Simulation summary

Q: What does r²SCAN+rVV10 give for the ligand transfer F* + SiCl(CH3)3 → Cl* + SiF(CH3)3, which hands Cl to a top Si atom (originally bonded to 3 O and 1 F) on α-cristobalite SiO2(101) with 4.9 F per nm² (1.63 nm² cell)?
A: The transition-state Bader charge of the reacting F atom is -0.90 e and the transition-state Bader charge of the reacting Cl atom is -0.73 e.

Q: What does r²SCAN+rVV10 give for the ligand transfer F* + AlCl2(CH3) → Cl* + AlFCl(CH3), which hands Cl to a top Ga atom (originally bonded to 3 F and 2 O) on fluorinated β-Ga2O3 (010) surface with an F coverage of 11.6 nm⁻² (periodic surface cell, 1.37 nm² in area) (remark: the surface is metastable, as it has a lower form)?
A: The transition-state Bader charge of the reacting F atom is -0.83 e, the transition-state Bader charge of the reacting Al atom is 2.47 e and the transition-state Bader charge of the reacting Cl atom is -0.63 e.